[LAK on r2SCAN geometries] amorphous InGaZnO4 (cooled at 270 K/ps), Ga atom (bonded to 5 O; to 4 O without the defect; 2.55 Å from the defect) at interstitial H (charge -1; as a hydroxyl; nearest metals Ga at 2.6 Å, Zn at 2.6 Å, Ga at 2.7 Å, Zn at 2.7 Å and In at 3.0 Å) (remark: such values missed their lab check; a learned potential made the glass; it may ionize in a larger cell; metals trap two of the electrons, and in HSE06 such forms are almost never as stable as charge +1; includes a lasting rearrangement of the glass; the sign means little, as η is near 1): ⁷¹Ga quadrupolar coupling constant C_Q = 11.5 MHz
[LAK on r2SCAN geometries] glassy Ga2O3, Ga atom (bonded to 5 O at 1.88 to 1.99 Å), undefected host, quenched structure no. 2 (remark: such values missed their lab check; a learned potential made the glass): ⁷¹Ga quadrupolar coupling constant C_Q = 6.7 MHz
[HSE06 on r2SCAN geometries] In-Ga-Zn oxide (amorphous, 1:3:2 metal atomic ratio), Ga atom (bonded to 6 O; to 4 O without the defect; 3.89 Å from the defect) at an O vacancy (charge +2; the missing O was bonded to 1 In, 1 Ga and 1 Zn; nearest metals In at 2.2 Å, Ga at 2.5 Å, Zn at 2.7 Å, Zn at 3.0 Å and Ga at 3.8 Å) (remark: such values missed their lab check; a learned potential made the glass; includes a lasting rearrangement of the glass): ⁷¹Ga quadrupolar coupling constant C_Q = 15.3 MHz